DFT-r2SCAN run on wurtzite AlN [P63mc], Pd on Al's site, charge -3 finished: distance of the palladium atom from its nominal lattice position = 0.46 Å